| Compound | System | Method | Remark | Result |
|---|---|---|---|---|
| Ti–N bond cleavage in TiF3-NHTi(OH)3 (a cluster model of an oxidized titanium nitride surface) by OH⁻ in aqueous solution | 3 further explicit waters, etchant at 1 mol/L, hydrolysis | LC-ωPBE-D3(BJ)/SMD//B3LYP-D4 | this method missed its lab check; the change with temperature is unreliable; rough, as its top isn't a saddle; the metal has fewer neighbors than in many solids, so may react far more easily than its film; the metal may hold too few waters; ωB97M-V's barriers on metals are below measured ones; forms with a further bridge, which can be much lower, were left out | base-10 logarithm of the per-bond Eyring rate in s⁻¹ at 80 °C and an etchant concentration of 1 mol L⁻¹ 9.0 |
| surface reaction ZrF2* + H* ⟶ ZrF* + HF* over a ZrSi2(021) slab with Si termination, in the c < a < b axis setting | - | optB88-vdW//rev-vdW-DF2 | this method puts whole depositions too far uphill | reaction energy with each species adsorbed separately 1.89 eV |